DFT results

[SCAN] Ge5C3 (space group P-43m): bulk modulus = 137 GPa
[DFT (PBEsol)] MnPdNiGe (space group F-43m): average DOS within approximately ±0.2 eV of the Fermi level = 0.582 states/eV per atom, average Fermi velocity = 4.726 10⁵ m/s, DOS spin polarization near EF = -19.71 %, maximum spin magnetic moment on a single atom = 3.472 μ_B